r²SCAN+rVV10 predicts that the reaction O-[C3H9Si]* + AlHMe2 → O-AlHMe* + [C3H9Si]Me (AlHMe2 = hydridodimethylaluminium) at a full inhibitor layer of (dimethylamino)trimethylsilane (bound by SiMe3(NMe2) + H* → SiC3H9* + C2H7N; 0.7 per nm²) on amorphous SiO2 with a methylated surface, used as a model of SiOCH, having 2.8 Si-CH3 and 1.4 OH per square nanometer (1.45 nm² periodic slab model) (remark: not checked against measurements; one patch of a glass that a learned potential made; the slab may have a lower form) has a ΔE‡ relative to the separated reactants of 0.43 eV, an E_TS − E_IS, with the adsorbed state as initial state (IS) of 1.32 eV, a final-state energy with products adsorbed, relative to reactants at infinite separation of -0.79 eV and a reaction energy including product desorption, relative to the separated reactants of -0.38 eV.
transition-state theory on rev-vdW-DF2//r²SCAN+rVV10 gives the reaction O-[C3H9Si]* + Hf(NMe2)4 → O-Hf(NMe2)3* + [C3H9Si]NMe2 (Hf(NMe2)4 = tetrakis(dimethylamido)hafnium) at a full inhibitor layer of (dimethylamino)trimethylsilane (bound by SiMe3(NMe2) + H* → SiC3H9* + C2H7N; 2.5 per nm²), less one molecule per cell, on amorphous Si2N2O surface terminated with 1.7 NH2, 3.4 OH and 3.4 NH groups per nm² (1.18 nm² supercell, gas pressure 10 Pa) (remark: not checked against measurements; from a constrained structure, not a true saddle; its edge-sharing tetrahedra may be unusually reactive; one patch of a glass that a learned potential made; the slab has a lower form; with estimated vibrations) a log10(net TOF / s⁻¹) at 150 °C, without competing reactions of -30.3, a log10(net TOF / s⁻¹) at 250 °C, without competing reactions of -25.8 and a log10(net TOF / s⁻¹) at 350 °C, without competing reactions of -22.8.